Formula  Case  Method  Remark  Minimum bond distance r_min(Si–Co) [Å]  Longest Si–Co bond length [Å]  Length of the shortest silicon–silicon bond [Å]  Largest bonded Si–Si distance [Å]  Distance from surface Si to the bonded O atom of the adsorbate [Å]
uncovered (111) face of CoSi2 with a terminal silicon–cobalt–silicon trilayer  surface Si atom (bonded to 3 Co and 3 Si, and to O of the adsorbate; 0.1 Å below the adsorbate-free surface's top heavy atom) beside reacted acetic acid (split into C2H3O (on Co and Si) and OH (on Si)), coverage 0.91 per nm²  r2SCAN+rVV10  other products may be lower  2.23  2.34  2.54  2.58  1.75